Simulation summary

vanadium aluminium carbide (V2AlC) (P63/mmc), chromium diffusion via vacancies, on Al's site, paired with a vacancy of Al
functional: RPBE on r2SCAN geometries
magnetic moment of Cr (in the lowest state): 2.25 μB

niobium disilicide (NbSi2) (P6222), chromium replacing niobium
functional: RPBE on r2SCAN geometries
magnetic moment of Cr: 0.65 μB

RuAl (Pm-3m), Cr migration by the vacancy mechanism, on Al's site, paired with a vacancy of Al
functional: optB86b-vdW on r2SCAN geometries
magnetic moment of Cr (at the transition state): 0 μB

Mo3Al (Pm-3n), chromium diffusion via vacancies, on Mo's site, paired with a vacancy of Mo
functional: optB86b-vdW on r2SCAN geometries
magnetic moment of Cr (at the transition state): 0 μB

dinickel silicide (Ni2Si) (Pnma), chromium replacing nickel, the lowest of the inequivalent sites
functional: RPBE on r2SCAN geometries
magnetic moment of Cr: 2.32 μB